Computed values

Within PBE, GeSiS<sub>4</sub> (No. 82) (+2.4% uniaxial deformation along [110]) is found to have a cell parameter along the c axis of 8.782 Å, a volumetric mass density of 2.567 g cm⁻³, a mean NN distance of 2.168 Å, a minimum distance from S to its nearest neighbors of 2.149 Å, a longest S bond length in the first coordination shell of 2.262 Å and an average transverse strain of -0.519 %.
Within PBE, TiNbN2 (P4/mmm) (+2% uniaxial strain along [100]) is found to have a cell parameter along the c axis of 4.316 Å, a volumetric mass density of 6.796 g cm⁻³, a mean NN distance of 2.158 Å, a minimum distance from Nb to its nearest neighbors of 2.158 Å, a longest Nb bond length in the first coordination shell of 2.186 Å and an average transverse strain of -0.642 %.
Within PBEsol, Ti<sub>2</sub>ZrN<sub>3</sub> (No. 164) (biaxial ε<sub>∥</sub> = +3%, (10-10) plane) is found to have a cell parameter along the c axis of 7.715 Å, a volumetric mass density of 6.007 g cm⁻³, a mean NN distance of 2.144 Å, a minimum distance from N to its nearest neighbors of 2.121 Å, a longest N bond length in the first coordination shell of 2.282 Å and a strain perpendicular to the (10-10) plane of -1.961 %.
Within PBEsol, TaSi3C4 (P3m1) (-0.8% uniaxial strain along [11-20]) is found to have a cell parameter along the c axis of 21.16 Å, a volumetric mass density of 5.807 g cm⁻³, a mean NN distance of 1.924 Å, a minimum distance from Si to its nearest neighbors of 1.889 Å, a longest Si bond length in the first coordination shell of 1.918 Å and an average transverse strain of 0.153 %.
Within PBE, NiFe<sub>2</sub>NO (No. 107) (biaxial ε<sub>∥</sub> = -1.6%, (100) plane) is found to have a cell parameter along the c axis of 12.90 Å, a volumetric mass density of 6.616 g cm⁻³, a mean NN distance of 1.923 Å, a minimum distance from Fe to its nearest neighbors of 1.981 Å, a longest Fe bond length in the first coordination shell of 2.087 Å and a strain perpendicular to the (100) plane of 1.543 %.
Mo<sub>3</sub>TaSe<sub>8</sub> (No. 187) (biaxial ε<sub>∥</sub> = -0.8%, (0001) plane) was studied in PBE+D3(BJ) (remark: doubtful), where its cell parameter along the c axis equals 25.41 Å.
FeMg3S8 (R-3) (-4.5% biaxial strain in the (11-20) plane) was studied in PBEsol, where its cell parameter along the c axis equals 9.745 Å, its volumetric mass density equals 3.357 g cm⁻³, its mean NN distance equals 2.203 Å, its minimum distance from Fe to its nearest neighbors equals 2.216 Å, its longest Fe bond length in the first coordination shell equals 2.296 Å and its strain perpendicular to the (11-20) plane equals 3.609 %.
Experimentally, unstrained CuHgBa2O4 (P4/mmm) has a = 3.872, c = 9.486 Å (polycrystal, X-ray powder diffraction). CuHgBa<sub>2</sub>O<sub>4</sub> (No. 123) (biaxial ε<sub>∥</sub> = +2.4%, (100) plane) was studied in PBEsol, where its cell parameter along the c axis equals 9.857 Å, its volumetric mass density equals 6.714 g cm⁻³, its mean NN distance equals 2.152 Å, its minimum distance from Hg to its nearest neighbors equals 2.000 Å, its longest Hg bond length in the first coordination shell equals 2.000 Å and its strain perpendicular to the (100) plane equals -1.438 %.